Calculated properties

According to r2SCAN+rVV10, RbNbO3 (rubidium niobate) in Imma, no. 74 has a formation energy from the elements of -2.68 eV atom⁻¹.

At the r2SCAN+U level, Ba2NiMoO6 in P-3m1 shows a formation energy from the elements of -2.35 eV atom⁻¹.

According to r2SCAN+U, F5 Fe1 Pt1 in P-1, no. 2 has a formation energy from the elements of -1.96 eV atom⁻¹.

Experiment gives VO (face-centred cubic, Fm-3m) a formation enthalpy of -431.8 kJ/mol (298 K). At the r²SCAN level, VO (vanadium monoxide) in Amm2, no. 38 shows a formation energy from the elements of -2.20 eV atom⁻¹.

At the r2SCAN+rVV10 level, CoAsP2 in Immm shows a formation energy from the elements of -0.41 eV atom⁻¹.

At the r2SCAN+U+rVV10 level, Br3 K1 V1 in Imma, no. 74 shows a formation energy from the elements of -1.47 eV atom⁻¹.

According to r²SCAN, Ga3 Rh1 Sr2 in P6/mmm, no. 191 has a formation energy from the elements of -0.52 eV atom⁻¹.

At the r²SCAN level, Co1 Ga1 Mn1 Rh1 in F-43m, no. 216 shows a formation energy from the elements of -0.44 eV atom⁻¹.

According to r²SCAN, Cu1 K1 Se1 in P4/nmm, no. 129 (ISPIN = 1) has a formation energy from the elements of -0.73 eV atom⁻¹.

According to r2SCAN+rVV10, Bi2 Ca2 Ra1 in P-3m1, no. 164 has a formation energy from the elements of -1.09 eV atom⁻¹.

According to GGA-PBE, alpha-IrSn4 has a formation energy from the elements of -0.19 eV atom⁻¹.

At the r2SCAN+U level, Cl6 Mn1 Pd1 in R-3, no. 148 shows a formation energy from the elements of -0.87 eV atom⁻¹.

At the r2SCAN+U level, Cr1 O4 Ru1 in P2_1/m, no. 11 shows a formation energy from the elements of -1.61 eV atom⁻¹.

According to r²SCAN, Cu1 S3 Sr6 in R3m, no. 160 (ISPIN = 1) has a formation energy from the elements of -1.47 eV atom⁻¹.

At the r²SCAN level, F6 In1 Li1 Sn1 in Pc, no. 7 shows a formation energy from the elements of -2.69 eV atom⁻¹.

At the r2SCAN+U+rVV10 level, Cl6 Cu1 Fe1 Rb2 in I4/mmm, no. 139 shows a formation energy from the elements of -1.52 eV atom⁻¹.